{"compound": "LuSbO₄", "space_group": "No. 88", "method": "HSE06", "computed minimum direct energy gap [eV]": 4.321}
{"compound": "In₃IrAu₂", "space_group": "No. 123", "method": "r²SCAN", "crystallographic density D_x [g cm⁻³]": 13.64, "avg. NN distance r_NN [angstrom]": 2.905, "length of lattice vector a [angstrom]": 3.123, "lattice constant c [angstrom]": 11.62, "average In-site bond length (14 nearest neighbors) [angstrom]": 3.124}
{"compound": "CsKScInCl₆", "space_group": "No. 146", "method": "PBEsol", "static dielectric constant κ": 12.3}
{"compound": "ZrGaAl2", "space_group": "I4/mmm", "system": "at 20 GPa", "method": "PBEsol", "lowest zone-centre optic mode frequency (negative when imaginary) [cm-1]": 103.3}